Simulation summary

According to DFT-PBE, half-Heusler PtScSb has a volume of 21.8 Å³ per atom. At the PET-OMat-S (machine-learned potential) level, ZrHfN2 (#164) (P-3m1 order with 38% unlike pairs) shows an energy of formation of -1.77 eV per atom. According to bond-order (force field), Cd2SeTe (P-4m2) has a shear modulus (Hill average) of 18.79 GPa, a Young's modulus (Hill average) of 49.28 GPa and an energy relative to the R3m structure of -8.98 meV/atom. According to DFT-PBE, cubic molybdenum monocarbide (#225) has an energy of formation of 0.10 eV per atom. Experiment gives MoC (phase not stated) a formation enthalpy of -2 kcal/mol (298 K). According to PBE+D3+SOC, Ga4As3P (#8) (-1% biaxial strain in the (001) plane) has a mean electron mass of 0.13 electron masses. Experiment gives GaP0.25As0.75 (alloy, F-43m) an electron mass of 0.15 m_e (5.7e+18 carriers per cm³, 300 K, n-type, reflectivity and Faraday rotation). According to PET-MAD-S 1.6 (machine-learned potential), NbTaP2 (#8) (at 6 GPa) has a volume of 15.3 Å³ per atom. According to DFT-PBE, cubic monostrontium ruthenate has a net moment of 0.38 μB per atom. Measurements on SrRuO3 (GdFeO3-type orthorhombic perovskite, Pnma) find a saturation moment per atom of 0.32 μB (approximate). At the GFN1-xTB (tight binding) level, MoNbS3Se (#156) (at 3 GPa) shows a density of states within about 0.2 eV of the Fermi level of 0.761 states/eV per atom. According to MACE-MPA-0 (machine-learned potential), Mg4GeHfO8 (#156) has an elastic constant C44 of 22.47 GPa, a Poisson's ratio (Hill average) of 0.349, a longitudinal speed of sound in a polycrystal of 5.521 km/s, a transverse speed of sound in a polycrystal of 2.661 km/s and an elastic Debye temperature of 389.6 K. According to EAM (force field), CuNi (#141) (+2.25% biaxial strain in the (001) plane) has an energy relative to the unstrained cell of 4.337 meV/atom and a mean in-plane stress, positive in tension of 2.456 GPa. At the DFT-PBE level, silicon(IV) oxide (SiO2) (#5) shows a lattice constant a of 7.661 Å, a lattice constant b of 12.05 Å, a lattice constant c of 4.959 Å, a density of 1.903 g/cm³, a mean distance to the nearest neighbour of 1.627 Å and a β of the conventional cell of 113.7 °. When SiO2 (α-tridymite) is measured, the density is 2.26 g/cm³. At the mBJ level, InAlO3 (#148) shows a mean electron mass of 0.37 electron masses.